crystal & symmetry & case & theory & computed widest gap near the Fermi level [eV] & computed gap between filled and empty levels [eV] & observed \\
\hline
Al2 As3 Ga2 Sb1 & No. 115 & - & LDA & 0.616 & 0.616 & - \\
ordered Ge₀.₃Si₀.₇ & No. 8 & C at the Ge position (C_Ge) (site 2 of 2), site fraction 1/9 & HSE06@PBE & 1.095 & 1.095 & Ge0.3Si0.7 (alloy, amorphous): optical gap = 1.5 eV (film, hydrogenated amorphous alloy) \\